TaWB2(21-1) in P21/m, monoclinic
functional: r²SCAN
remark: on (21−1), next to B, Ta and W
r2SCAN final-state (FS) energy of N2 split into neighbouring adsorbates: -1.71 eV

HfCoGa in P-62m, (11-21) surface
functional: r²SCAN
remark: on the HfCo side of (11−21), next to Co, Ga and Hf
r2SCAN final-state (FS) energy of N2 split into neighbouring adsorbates: -2.75 eV

ordered Li6Mg0.25Zn1.75P(0001) in P3m1, trigonal
functional: r²SCAN
remark: on the first side of (0001), next to Li, Mg and Zn
r2SCAN final-state (FS) energy of N2 split into neighbouring adsorbates: -1.49 eV

inverse perovskite La3InO(100)
functional: r²SCAN
remark: on the La2O side of (100), next to La
r2SCAN final-state (FS) energy of N2 split into neighbouring adsorbates: -3.60 eV

Sr2Ir5Ga2(0001) in R-3m, rhombohedral
functional: r²SCAN
remark: on (0001), next to Ir
r2SCAN final-state (FS) energy of N2 split into neighbouring adsorbates: -2.29 eV